{"formula": "monoclinic In4AsSb2P", "sg": "Pm", "xc": "DFT-PBEsol", "remark": "doubtful: it includes the strain energy of another functional's geometry", "formation energy per atom [eV atom⁻¹]": -0.11}
{"formula": "BaSrRuSnO6", "sg": "I-4", "xc": "MACE-MPA-0 (machine-learned potential)", "formation energy per atom [eV atom⁻¹]": -2.07}
{"formula": "Mo4GaTe8", "sg": "F-43m", "xc": "PET-OMat-S (machine-learned potential)", "mean atomic volume [Å³ per atom]": 25.5}
{"formula": "rhombohedral CdMnSSe", "sg": "R3m", "xc": "MACE-MPA-0 (machine-learned potential)", "remark": "not the ground state", "elastic stiffness coefficient c44 [GPa]": 24.57}
{"formula": "Au4SnSiSb4", "sg": "Amm2", "xc": "MACE-MPA-0 (machine-learned potential)", "remark": "doubtful: it relaxed to a cell whose proportions differ from the given one's by over 8%", "K_0 [GPa]": 48}
{"formula": "rhombohedral Mg2TiGeO6", "sg": "R3", "xc": "SevenNet-l3i5+D3(BJ) (machine-learned potential)", "G_Hill [GPa]": 84.04, "isotropic Young's modulus in the Voigt–Reuss–Hill (VRH) scheme [GPa]": 217.3, "elastic stiffness coefficient c11 [GPa]": 325.0, "elastic stiffness coefficient c12 [GPa]": 148.4, "elastic stiffness coefficient c13 [GPa]": 94.94, "elastic stiffness coefficient c33 [GPa]": 266.6}
{"formula": "orthorhombic Mn2InB2", "sg": "Cmmm", "case": "at the lattice parameters of Mn2AlB2", "xc": "DFT-PBE", "density of states N(E) averaged over approximately E_F ± 0.2 eV [states/eV per atom]": 0.689}
{"formula": "orthorhombic Sr3AlAs3", "sg": "Cmce", "case": "-4.5% uniaxial strain parallel to [100]", "xc": "LAK", "computed bandgap [eV]": 1.46}